First-principles data

| Crystal | Space group | System | Theory | Remark | E_f [eV] |
|---|---|---|---|---|---|
| ordered MgIn1.5Ga0.5O4 | R-3m | neutral Mg(In) center, relative to the pure elements, supercell of 56 atoms | DFT (r2SCAN) | - | -0.1 |
| ordered Mg0.5Cd0.5S0.5Te0.5 | I212121 | neutral V(Mg) center, relative to the pure elements, supercell of 32 atoms | DFT (r2SCAN) | - | 4.7 |
| Ti4AuInN2 (titanium gold indium nitride) | P-6m2 | neutral V(N) center, relative to the pure elements, supercell of 32 atoms | PET-OMat-S (machine-learned potential) | - | 4.4 |
| RuFeP4 | P2/m | neutral Fe vacancy, 24-atom cell, from the pure elements | DFT (LDA) | doubtful: it includes the strain energy of another functional's geometry | 4.1 |
| In6AlP2As5 | Cm | neutral Al-on-P antisite (next to 4 In), 42-atom cell, from the pure elements | PBEsol+D3 | doubtful: it includes the strain energy of another functional's geometry | 2.5 |
| CrTiCN | P-1 | neutral V(Cr) center (next to 4 C and 2 N), relative to the pure elements, supercell of 32 atoms | MACE-MPA-0 (machine-learned potential) | doubtful | 3.0 |
| TiV3In2C2 (titanium vanadium indium carbide) | P3m1 | neutral v(V) center (site 1 of 3), relative to the pure elements, supercell of 32 atoms | hybrid DFT (HSE06) | doubtful: it includes the strain energy of another functional's geometry | 3.1 |
| Pd3Bi2S2 (palladium bismuth sulfide) | I213 | neutral Pd(i) center, relative to the pure elements, supercell of 28 atoms | vdW-DF2 | doubtful: it includes the strain energy of another functional's geometry | 1.9 |